First-principles data

| Crystal | Space group | Case | Method | Remark | Formation energy E<sub>f</sub> [eV] |
|---|---|---|---|---|---|
| Ti3AlC | Pm-3m | neutral Al vacancy, 35-atom cell, from the pure elements | DFT-LDA | doubtful: it includes the strain energy of another functional's geometry | 4.15 |